First-principles data

When WTi2IrO8 in Cmm2 is calculated with HISS, the density of states N(E) averaged over approximately E_F ± 0.4 eV is 0.123 states/eV per atom.
We ran PBEsol on a substitutional K impurity at the Sr site (KSr) in tetragonal SrRuRhP2 in I-4m2 (on 1 of 5 sublattice sites) and found that its density of states N(E) averaged over approximately E_F ± 0.4 eV is 0.312 states/eV per atom.
When Sn substituting for As (next to 3 Ga and 1 In) in InGa3N2As2 in Pm (1 in 8) is calculated with r2SCAN, the density of states N(E) averaged over approximately E_F ± 0.4 eV is 0.119 states/eV per atom.
When tetragonal La2Mn3RhP4 in P-4m2 is calculated with HSE06, the density of states N(E) averaged over approximately E_F ± 0.4 eV is 0.520 states/eV per atom.
We ran vdW-DF-cx on cubic MoCu3Se4 in P-43m and found that its density of states N(E) averaged over approximately E_F ± 0.4 eV is 0.744 states/eV per atom.
When rhombohedral Sc4IrNi2 in R-3m is calculated with HSEsol, the density of states N(E) averaged over approximately E_F ± 0.4 eV is 0.425 states/eV per atom.
When a substitutional Cr impurity at the Mn site (CrMn) (14-fold site) in orthorhombic YMn8Fe4 in Immm (on 1 of 16 sublattice sites) is calculated with PBEsol (remark: doubtful), the density of states N(E) averaged over approximately E_F ± 0.4 eV is 1.259 states/eV per atom, the spin polarisation of the electronic states near the Fermi level is -3.27 %, the total magnetic moment per cell is 1.226 μ_B and the largest on-site spin moment is 1.823 μ_B.
We ran TASK on monoclinic Sc3ZrO6 in P21/m and found that its density of states N(E) averaged over approximately E_F ± 0.4 eV is 0.069 states/eV per atom.
We ran r2SCAN on a neutral Ga-on-Rh antisite in Ir2RhGa6 in P-3m1 (36-atom cell) and found that its density of states N(E) averaged over approximately E_F ± 0.4 eV is 0.407 states/eV per atom.
When a substitutional Sb impurity at the Si site (SbSi) in delta-FeAl3Si2 in Pbcn (on 1 of 8 sublattice sites) is calculated with HSE06, the density of states N(E) averaged over approximately E_F ± 0.4 eV is 0.180 states/eV per atom.
We ran r2SCAN on a substitutional W impurity at the Ti site (WTi) (next to 4 Ru and 4 Ti) in cubic Ti3Ru in Fm-3m (on 1 of 24 sublattice sites) and found that its density of states N(E) averaged over approximately E_F ± 0.4 eV is 0.849 states/eV per atom, its spin polarisation of the electronic states near the Fermi level is -9.68 %, its total magnetic moment per cell is 22.13 μ_B and its largest on-site spin moment is 1.383 μ_B.
We ran r2SCAN on HfTi3VN5 in Cm (remark: doubtful: a missing or small moment may come from starting with too little spin, or none) and found that its density of states N(E) averaged over approximately E_F ± 0.4 eV is 0.399 states/eV per atom.
We ran HISS on Si substituting for Ge in PuGe3 in Pm-3m (16.7% Si) (remark: not the ground state; doubtful: the cells may be in different spin or electronic states, so their differences needn't come from the stated change) and found that its density of states N(E) averaged over approximately E_F ± 0.4 eV is 0.405 states/eV per atom, its spin polarisation of the electronic states near the Fermi level is 2.77 %, its total magnetic moment per cell is 9.59 μ_B and its largest on-site spin moment is 4.679 μ_B.
We ran HSE06 on Ag3In7Sn2 in P3m1 and found that its density of states N(E) averaged over approximately E_F ± 0.4 eV is 0.335 states/eV per atom.
We ran TM on a substitutional Ti impurity at the Sc site (TiSc) in tetragonal Sc4MoAl3 in I4/mmm (5% Ti-doped) (remark: doubtful: the average over energy may be far from the value at the Fermi level itself, and can even change the other way) and found that its density of states N(E) averaged over approximately E_F ± 0.4 eV is 0.584 states/eV per atom.
We ran HSE06+D3(BJ) on monoclinic Sn3PtS5Te3 in Cm and found that its density of states N(E) averaged over approximately E_F ± 0.4 eV is 0.056 states/eV per atom.